Relaxed structures from a DFT study of Si on Al's site at the As core of the 90° Shockley partial in AlAs (F-43m)

They can include metastable forms and reference structures, such as a clean host or a free molecule. Learned potentials proposed many of the starting structures, and made any amorphous part.

The defect in the dipole's cell (Al287As288Si, charge -3), relaxed in r2SCAN:
576
Lattice="19.6482 -19.728 0.0167 22.0094 19.728 -0.0284 0 0 16.0645" pbc="T T T"
Al 22.744 -16.028 0.043
As 15.683 -13.566 0.042
As 22.638 -13.567 0.024
Al 18.005 -12.741 0.035
Al 24.925 -12.708 0.006
As 10.995 -10.293 0.043
As 17.977 -10.274 0.022
Al 20.299 -9.452 0.012
Al 13.323 -9.442 0.02
As 20.335 -6.988 0.004
Al 15.712 -6.152 0.008
Al 8.611 -6.135 0.034
As 8.52 -3.676 0.038
As 15.845 -3.693 -0.002
Al 3.816 -2.872 0.045
As 35.477 2.816 0.044
As 7.64 2.874 -0.005
Al 30.668 3.599 0.023
Al 37.787 3.691 0.036
As 30.662 6.096 0.015
As 16.757 6.214 -0.011
As 23.641 6.172 -0.012
Al 33.006 6.929 0.032
Al 19.053 7.023 -0.011
Al 25.979 6.977 -0.009
As 26.003 9.446 0.001
As 19.061 9.475 -0.003
Al 14.457 10.245 0
Al 21.365 10.293 0
Al 28.333 10.267 0.011
As 14.419 12.683 0.025
As 28.3 12.736 0.008
As 21.316 12.75 0.013
Al 16.686 13.57 0.016
Al 23.626 13.565 0.01
As 23.515 16.023 0.02
Al 18.845 16.859 0.029
As 20.451 -16.857 0.055
As 36.219 -3.706 0.06
Al 31.813 -2.994 0.062
As 3.467 -0.422 0.119
As 38.2 -0.415 0.062
Al 1.134 0.414 0.086
Al 7.94 0.398 0.057
Al 35.812 0.339 0.15
As 32.232 -0.675 0.333
Al 13.98 0.619 0.251
Al 11.659 0.607 1.367
As 12.258 -3.583 1.87
As 28.769 -0.483 1.87
Al 24.385 0.417 1.909
As 10.979 2.933 1.926
As 19.181 -13.56 2.041
As 26.075 -13.528 1.998
Al 21.489 -12.739 2.03
As 14.475 -10.296 2.035
As 21.45 -10.28 2.018
As 28.342 -10.278 1.986
Al 16.808 -9.457 2.031
Al 23.757 -9.45 2.009
Al 30.659 -9.511 1.99
Al 9.833 -9.417 2.048
As 30.645 -7.087 1.982
As 16.851 -6.984 2.028
As 23.778 -6.996 1.999
As 9.842 -6.919 2.039
Al 19.188 -6.161 2.013
Al 26.09 -6.186 1.985
Al 12.19 -6.069 1.967
As 19.324 -3.697 2.011
As 26.174 -3.731 1.97
Al 21.668 -2.858 1.986
Al 28.488 -2.936 1.952
Al 14.7 -2.817 1.99
As 22.019 -0.408 1.971
Al 17.545 0.416 2.025
Al 39.325 0.432 2.041
As 4.241 2.866 2.031
As 17.774 2.879 1.997
As 24.705 2.872 1.968
Al 34.208 3.483 2.049
Al 20.078 3.716 1.996
Al 27.087 3.652 1.966
Al 6.501 3.753 1.98
Al 13.245 3.8 1.967
As 34.165 6.02 2.044
As 27.151 6.133 1.99
As 13.304 6.234 1.994
As 20.179 6.179 1.999
Al 29.5 6.944 2.025
Al 8.723 7.013 1.956
Al 15.609 7.006 1.999
Al 22.495 7.001 1.999
As 15.611 9.447 2.006
As 29.518 9.437 2.018
As 22.521 9.465 2.009
Al 17.901 10.286 2.007
Al 24.842 10.284 2.012
As 17.851 12.738 2.016
As 24.809 12.75 2.021
Al 20.142 13.569 2.022
Al 27.132 13.584 2.022
As 20.023 16.027 2.033
Al 22.315 16.849 2.026
As 22.002 19.305 2.049
As 16.997 -16.842 2.062
Al 19.303 -16.019 2.059
Al 14.475 -12.788 2.051
Al 32.929 -6.246 2.062
As 32.875 -3.823 2.102
As 5.035 -3.678 2.058
Al 7.36 -2.8 2.083
Al 35.089 -2.818 2.078
As 15.272 -0.422 2.063
Al 4.662 0.42 2.097
As 31.773 2.73 2.064
As 34.665 -0.388 2.226
As 7.042 -0.349 2.203
Al 31.093 0.312 2.158
As 11.799 -0.392 3.682
As 29.491 -3.914 3.946
Al 11.202 -2.764 3.94
Al 27.714 0.375 3.864
As 22.638 -13.57 4.038
Al 18.009 -12.748 4.048
Al 24.935 -12.743 4.022
As 10.995 -10.294 4.049
As 17.979 -10.283 4.035
As 24.887 -10.293 4.014
Al 20.299 -9.458 4.026
Al 27.192 -9.49 3.997
Al 13.315 -9.414 4.032
As 27.182 -7.055 3.993
As 20.335 -6.996 4.016
As 13.336 -6.919 4.007
Al 29.5 -6.323 3.985
Al 22.651 -6.162 4.005
Al 15.694 -6.126 4.033
As 15.799 -3.658 4.038
As 22.773 -3.704 3.994
As 36.25 -3.729 4.049
Al 25.096 -2.88 3.978
Al 18.182 -2.849 4.017
As 25.389 -0.427 3.961
Si 35.966 0.348 4.043
Al 14.095 0.393 4.037
Al 20.921 0.424 4.012
As 28.226 2.816 3.993
As 14.333 2.867 3.961
As 21.217 2.881 3.998
As 7.577 3.009 4.013
Al 16.63 3.699 3.997
Al 23.557 3.702 3.986
Al 37.842 3.682 4.05
Al 9.877 3.784 3.957
As 30.656 6.09 4.048
As 9.868 6.227 3.957
As 16.726 6.159 4.006
As 23.657 6.171 3.999
Al 33.001 6.931 4.031
Al 12.165 7.022 3.997
Al 19.027 6.995 4.007
Al 25.995 6.983 4.001
As 12.155 9.453 3.996
As 19.045 9.455 4.016
As 26.027 9.462 4.013
Al 14.463 10.241 4.017
Al 21.351 10.281 4.017
Al 28.36 10.304 4.023
As 14.435 12.672 4.037
As 21.305 12.741 4.029
As 28.362 12.796 4.023
Al 16.704 13.55 4.03
Al 23.614 13.558 4.027
As 23.495 16.017 4.035
Al 18.859 16.852 4.05
As 20.454 -16.852 4.071
Al 22.753 -16.028 4.057
As 15.688 -13.58 4.057
Al 8.685 -6.02 4.05
As 8.717 -3.501 4.059
Al 31.724 -3.028 4.107
Al 3.791 -2.877 4.057
As 3.452 -0.423 4.056
As 18.576 -0.406 4.071
As 38.273 -0.381 4.11
Al 1.125 0.42 4.065
As 35.543 2.762 4.068
Al 30.648 3.592 4.061
Al 8.06 0.61 4.292
As 31.254 -0.613 4.455
Al 10.38 0.602 5.395
As 28.945 -0.622 5.708
As 10.992 2.936 5.944
As 26.071 -13.529 6.044
Al 21.488 -12.743 6.048
As 14.494 -10.259 6.037
As 21.446 -10.283 6.036
As 28.342 -10.28 6.005
Al 23.752 -9.455 6.019
Al 30.653 -9.493 6.019
Al 16.825 -9.445 6.042
As 30.636 -7.065 6.015
As 16.864 -6.98 6.029
As 23.769 -7.002 6.013
Al 19.198 -6.16 6.024
Al 26.083 -6.204 6.001
Al 12.188 -6.069 6.035
As 26.158 -3.755 5.986
As 19.331 -3.702 6.014
As 12.248 -3.578 6.033
Al 28.484 -3.029 5.953
Al 21.671 -2.864 6.007
As 22.027 -0.416 6.013
As 34.906 -0.416 6.025
Al 24.356 0.426 5.995
As 17.75 2.873 6.009
As 24.694 2.879 6
Al 13.278 3.733 5.978
Al 20.069 3.702 6.002
Al 27.066 3.673 5.992
Al 6.5 3.751 6.046
As 27.145 6.148 6.014
As 34.218 6.133 6.037
As 13.3 6.184 5.992
As 20.175 6.168 6.011
Al 8.724 7.007 5.976
Al 15.598 6.994 6.014
Al 22.494 6.99 6.008
Al 29.495 6.954 6.045
As 15.606 9.441 6.026
As 29.516 9.444 6.035
As 22.518 9.454 6.02
Al 17.898 10.283 6.026
Al 24.84 10.269 6.021
As 17.851 12.737 6.042
As 24.8 12.733 6.029
Al 20.143 13.571 6.039
Al 27.121 13.563 6.026
As 16.993 -16.837 6.109
Al 19.302 -16.021 6.085
As 19.178 -13.56 6.062
Al 14.52 -12.735 6.062
Al 9.834 -9.422 6.055
As 9.842 -6.923 6.054
Al 32.933 -6.255 6.054
As 32.886 -3.83 6.084
As 5.011 -3.708 6.052
Al 35.113 -2.905 6.054
Al 7.324 -2.816 6.05
Al 14.661 -2.794 6.065
As 6.763 -0.415 6.121
Al 4.491 0.409 6.096
Al 17.379 0.424 6.065
Al 39.36 0.443 6.14
As 31.972 2.841 6.06
As 4.229 2.871 6.055
Al 34.31 3.652 6.08
As 20.03 16.031 6.057
Al 22.323 16.856 6.051
As 22.051 19.318 6.069
As 14.993 -0.347 6.185
Al 32.575 0.434 6.19
As 10.23 -0.41 7.693
Al 28.018 0.347 7.845
Al 10.838 -2.791 7.949
As 25.564 -0.42 7.931
Al 24.925 -12.71 8.039
As 24.887 -10.267 8.03
Al 27.197 -9.477 8.013
Al 13.324 -9.438 8.05
Al 20.301 -9.45 8.045
As 13.364 -6.96 8.021
As 20.336 -6.987 8.037
As 27.19 -7.04 8.011
Al 29.496 -6.266 8.021
Al 15.713 -6.15 8.039
Al 22.657 -6.157 8.024
As 29.525 -3.849 7.996
As 15.846 -3.692 8.03
As 22.787 -3.696 8.014
Al 18.206 -2.866 8.027
Al 25.117 -2.856 7.992
As 31.568 -0.597 8.044
As 18.578 -0.423 8.019
Al 20.9 0.427 8.003
As 28.275 2.817 7.966
As 7.639 2.875 8.027
As 21.203 2.882 8.014
As 14.413 3.017 8.012
Al 23.543 3.707 8.006
Al 9.893 3.768 7.957
Al 16.696 3.77 8.02
As 30.67 6.081 8.044
As 9.863 6.211 7.98
As 16.758 6.212 8.023
As 23.643 6.17 8.02
Al 12.169 6.993 8
Al 19.053 7.023 8.021
Al 25.981 6.973 8.024
As 12.158 9.429 8.001
As 26.004 9.443 8.034
As 19.061 9.475 8.031
Al 14.455 10.252 8.033
Al 21.366 10.292 8.03
Al 28.334 10.265 8.044
As 21.319 12.749 8.042
As 28.3 12.735 8.041
Al 16.689 13.566 8.048
Al 23.628 13.564 8.042
As 20.454 -16.856 8.094
Al 22.746 -16.028 8.078
As 15.688 -13.557 8.08
As 22.638 -13.567 8.057
Al 18.009 -12.737 8.071
As 10.995 -10.287 8.066
As 17.98 -10.27 8.055
Al 8.611 -6.135 8.065
As 8.52 -3.676 8.07
As 36.228 -3.711 8.091
Al 31.788 -2.964 8.084
Al 3.819 -2.872 8.076
As 3.478 -0.422 8.148
As 38.208 -0.415 8.109
Al 1.151 0.417 8.119
Al 7.94 0.398 8.089
As 35.488 2.832 8.095
Al 30.68 3.575 8.061
Al 37.797 3.702 8.084
Al 33.005 6.939 8.051
As 14.416 12.693 8.057
As 23.518 16.022 8.051
Al 18.852 16.858 8.068
Al 35.828 0.358 8.202
Al 13.98 0.619 8.282
Al 11.659 0.607 9.399
As 12.258 -3.582 9.902
Al 24.385 0.414 9.938
As 26.075 -13.529 10.03
As 28.342 -10.279 10.018
Al 23.757 -9.45 10.042
Al 30.66 -9.512 10.024
As 30.644 -7.089 10.014
As 23.778 -6.996 10.032
Al 19.19 -6.158 10.046
Al 26.09 -6.186 10.018
Al 12.19 -6.068 9.998
As 19.324 -3.695 10.044
As 26.177 -3.732 10.003
Al 21.667 -2.857 10.018
Al 28.489 -2.924 9.986
Al 14.7 -2.817 10.021
As 28.829 -0.482 9.955
As 22.018 -0.407 10.006
As 10.979 2.933 9.958
As 17.774 2.878 10.029
As 24.709 2.87 10.001
Al 27.096 3.644 9.994
Al 20.078 3.716 10.027
Al 6.501 3.753 10.014
Al 13.244 3.8 9.999
As 27.155 6.128 10.021
As 13.304 6.234 10.025
As 20.18 6.179 10.031
Al 8.724 7.013 9.988
Al 15.608 7.008 10.03
Al 22.495 7.002 10.03
As 15.61 9.449 10.036
As 29.521 9.431 10.05
As 22.521 9.466 10.041
Al 17.9 10.289 10.039
Al 24.843 10.284 10.042
As 16.99 -16.847 10.109
Al 19.293 -16.021 10.097
As 19.182 -13.559 10.076
Al 14.48 -12.768 10.086
Al 21.489 -12.74 10.064
As 14.478 -10.28 10.066
As 21.45 -10.28 10.051
Al 9.833 -9.418 10.077
Al 16.812 -9.449 10.064
As 16.852 -6.978 10.06
As 9.842 -6.919 10.069
Al 32.916 -6.216 10.082
As 32.871 -3.782 10.118
As 5.035 -3.678 10.091
Al 7.36 -2.801 10.115
Al 35.102 -2.807 10.108
As 15.271 -0.422 10.094
As 34.598 -0.429 10.148
Al 4.665 0.419 10.132
Al 17.544 0.416 10.056
Al 39.342 0.42 10.098
As 31.808 2.738 10.105
As 4.242 2.865 10.065
Al 34.219 3.555 10.098
As 34.163 6.07 10.063
Al 29.506 6.935 10.056
As 17.85 12.74 10.051
As 24.809 12.75 10.053
Al 20.144 13.564 10.052
Al 27.132 13.584 10.054
As 20.03 16.016 10.064
Al 22.317 16.848 10.057
As 22.019 19.304 10.07
As 7.044 -0.349 10.236
Al 31.249 0.295 10.213
As 11.798 -0.391 11.714
Al 27.706 0.373 11.901
As 24.886 -10.295 12.046
Al 27.191 -9.493 12.029
As 27.181 -7.059 12.025
As 20.336 -6.994 12.049
As 13.335 -6.916 12.04
Al 29.499 -6.331 12.018
Al 22.653 -6.161 12.037
As 29.488 -3.925 11.975
As 22.771 -3.704 12.026
Al 25.095 -2.881 12.006
Al 11.202 -2.764 11.972
Al 18.181 -2.849 12.049
As 25.383 -0.428 11.994
Al 20.914 0.426 12.041
Al 35.907 0.364 12.013
As 28.225 2.813 12.029
As 14.332 2.867 11.993
As 21.216 2.882 12.029
As 7.578 3.008 12.046
Al 16.629 3.699 12.028
Al 23.556 3.705 12.013
Al 9.877 3.783 11.99
As 9.868 6.227 11.99
As 16.725 6.16 12.036
As 23.657 6.174 12.03
Al 12.165 7.021 12.029
Al 19.026 6.997 12.038
Al 25.996 6.985 12.027
As 12.155 9.452 12.029
As 19.044 9.457 12.048
As 26.028 9.464 12.044
Al 14.46 10.25 12.042
Al 21.351 10.281 12.049
As 20.451 -16.856 12.104
Al 22.749 -16.03 12.091
As 15.693 -13.561 12.088
As 22.636 -13.572 12.071
Al 18.01 -12.739 12.081
Al 24.934 -12.745 12.054
As 10.994 -10.286 12.083
As 17.982 -10.275 12.068
Al 20.302 -9.454 12.058
Al 13.315 -9.409 12.065
Al 15.693 -6.124 12.066
Al 8.686 -6.022 12.084
As 15.797 -3.656 12.071
As 36.249 -3.72 12.091
As 8.717 -3.502 12.092
Al 3.789 -2.878 12.09
As 3.452 -0.424 12.089
As 18.571 -0.405 12.103
As 38.265 -0.416 12.108
Al 1.123 0.414 12.098
Al 14.095 0.393 12.069
As 35.496 2.838 12.089
Al 30.652 3.576 12.1
Al 37.797 3.699 12.079
As 30.658 6.08 12.082
Al 32.998 6.941 12.066
Al 28.362 10.304 12.053
As 14.429 12.682 12.053
As 21.304 12.739 12.061
As 28.362 12.796 12.054
Al 16.698 13.564 12.062
Al 23.613 13.559 12.059
As 23.494 16.017 12.068
Al 18.867 16.857 12.076
Al 31.72 -3.045 12.152
Al 8.058 0.609 12.327
As 31.261 -0.628 12.55
Al 10.379 0.601 13.429
As 28.959 -0.627 13.735
As 28.34 -10.283 14.038
As 30.636 -7.071 14.048
As 23.771 -7.003 14.045
Al 26.085 -6.207 14.033
As 26.158 -3.757 14.014
As 19.329 -3.702 14.046
Al 28.482 -3.033 13.974
Al 21.669 -2.864 14.038
As 22.016 -0.415 14.044
Al 24.339 0.433 14.012
As 10.993 2.935 13.976
As 17.75 2.873 14.041
As 24.688 2.884 14.029
Al 13.278 3.733 14.011
Al 20.068 3.703 14.033
Al 27.058 3.685 14.013
As 13.3 6.184 14.024
As 20.175 6.169 14.042
As 27.143 6.157 14.044
Al 8.723 7.005 14.009
Al 15.598 6.996 14.043
Al 22.493 6.991 14.039
As 16.974 -16.848 14.124
Al 19.283 -16.028 14.111
As 19.175 -13.564 14.092
As 26.07 -13.53 14.076
Al 14.512 -12.734 14.091
Al 21.485 -12.746 14.08
As 14.492 -10.258 14.071
As 21.445 -10.285 14.068
Al 23.752 -9.457 14.051
Al 30.651 -9.498 14.053
Al 9.835 -9.424 14.092
Al 16.823 -9.444 14.074
As 16.863 -6.98 14.061
As 9.842 -6.924 14.089
Al 32.936 -6.27 14.083
Al 19.197 -6.16 14.057
Al 12.187 -6.069 14.069
As 32.89 -3.853 14.115
As 5.01 -3.708 14.085
As 12.248 -3.578 14.066
Al 35.097 -2.874 14.096
Al 7.322 -2.817 14.084
Al 14.661 -2.794 14.098
As 34.874 -0.417 14.076
Al 4.485 0.407 14.132
Al 17.377 0.425 14.098
Al 39.335 0.422 14.124
As 31.954 2.822 14.114
As 4.229 2.87 14.087
Al 34.293 3.664 14.092
Al 6.499 3.75 14.079
As 34.204 6.144 14.079
Al 29.494 6.958 14.071
As 15.604 9.443 14.052
As 29.516 9.446 14.066
As 22.517 9.455 14.053
Al 17.895 10.287 14.057
Al 24.839 10.271 14.053
As 17.846 12.74 14.073
As 24.799 12.734 14.062
Al 20.141 13.569 14.072
Al 27.119 13.563 14.058
As 20.028 16.024 14.089
Al 22.317 16.856 14.083
As 22.04 19.317 14.102
As 6.759 -0.416 14.156
As 14.991 -0.346 14.218
Al 32.537 0.403 14.323
As 10.23 -0.41 15.726
Al 27.959 0.383 15.849
As 25.544 -0.419 15.947
Al 27.2 -9.472 16.046
As 27.2 -7.032 16.045
As 29.533 -3.825 16.02
As 22.785 -3.697 16.044
Al 25.116 -2.863 16.019
Al 10.838 -2.791 15.983
Al 20.896 0.428 16.036
As 28.259 2.837 15.993
As 21.2 2.883 16.046
As 14.414 3.017 16.045
Al 23.54 3.709 16.037
Al 9.893 3.768 15.99
As 9.863 6.21 16.012
Al 12.169 6.992 16.033
As 12.159 9.427 16.034
As 24.889 -10.264 16.062
As 13.364 -6.963 16.056
Al 29.509 -6.253 16.051
Al 22.657 -6.159 16.056
Al 18.205 -2.867 16.06
As 18.575 -0.423 16.052
Al 16.696 3.771 16.052
